RuAl (Pm3̄m), Nb at the Ru position, Δμ_i ≤ 0 and vacancy E_f ≥ 0 as the only bounds on the rich limits, no limits from other compounds by PBEsol on r2SCAN geometries (remark: not checked against measurements) => Nb impurity formation energy in the Ru-rich limit, referenced to bulk Nb 0.73 eV, Nb impurity formation energy in the Al-rich limit, referenced to bulk Nb -0.52 eV
interstitial Co atom in low-density a-SiO₂, total charge +1, E_F halfway between the band edges, sample mean over cells with the metal at each cell's lowest-energy site by r2SCAN+rVV10 on r2SCAN geometries (remark: not checked against measurements; the glass is a bond-switching model) => incorporation energy with respect to bulk Co 2.61 eV, formation energy with μ_Co set to the energy of an isolated Co atom -2.28 eV
RhSi (Pnma), La at the Si position, Δμ_i ≤ 0 and vacancy E_f ≥ 0 as the only bounds on the rich limits, no limits from other compounds by PBEsol on r2SCAN geometries (remark: not checked against measurements; may not be converged with the cell's size) => La impurity formation energy in the Rh-rich limit, referenced to bulk La 1.43 eV, La impurity formation energy in the Si-rich limit, referenced to bulk La 3.20 eV
NbSi₂ (P6₂22), Sn at the Si position by RPBE on r2SCAN geometries (remark: not checked against measurements) => solution energy of Sn relative to bulk Sn and bulk Si 1.54 eV
MoSi2 (I4/mmm), interstitial In by r2SCAN meta-GGA (remark: not checked against measurements; may not be converged with the cell's size; a lower, disordered structure isn't counted; it pushes an atom of Si off its site) => heat of solution of In from bulk indium 7.26 eV
Si-rich hydrogenated amorphous silicon nitride (a-SiN:H, 13 at.% H, Si₅₂N₅₆H₁₆ supercell), one triplet O2 molecule, lowest-energy site in one cell, centered 2.57 Å from the nearest atom of the pristine glass, shortest contact O–H 2.53 Å by PBE0-D3(BJ) on r2SCAN+rVV10 geometries (remark: not checked against measurements; the glass is a bond-switching model; the search can miss sites where the gas takes an electron or reacts) => E(host + dissolved gas) − E(host) − E(free gas) -0.17 eV
Ni₂Si (Pnma), Li at the Ni position, lowest of the nonequivalent sites, elemental-reference or zero-vacancy-energy bounds for the rich limits, equilibrium with other compounds disregarded by RPBE on r2SCAN geometries (remark: not checked against measurements) => Li impurity formation energy in the Ni-rich limit, referenced to bulk Li 0.35 eV, Li impurity formation energy in the Si-rich limit, referenced to bulk Li -0.42 eV
glassy SiO_x at x = 1.75 (Si₄₀O₇₀ structural model), one He atom, lowest-energy site in one cell, centered 3.12 Å from the nearest atom of the pristine glass, shortest contact He–O 3.12 Å by PBE0-D3(BJ) on r2SCAN+rVV10 geometries (remark: not checked against measurements; the glass is a bond-switching model; a structure isn't fully relaxed) => E(host + dissolved gas) − E(host) − E(free gas) -0.06 eV